According to DFT (r2SCAN), B₂GaIr₅Zn₂ (space group P4/mbm) has an elastic constant (C11) of 383 GPa, an elastic constant (C12) of 199 GPa, an elastic constant (C13) of 162 GPa, an elastic constant (C33) of 503 GPa, an elastic constant (C44) of 94.6 GPa and an elastic constant (C66) of 107 GPa.
At the DFT (r2SCAN) level, GaNbO₅Sr (space group C2/c) shows an elastic constant (C46) of 26.7 GPa.